Computed values

Σ13(134) Cu grain boundary with S substituted at the tight site | LDA (VASP, on a learned potential's structure) | grain boundary segregation energy per defect -1.10 eV | grain boundary energy 0.491 J/m^2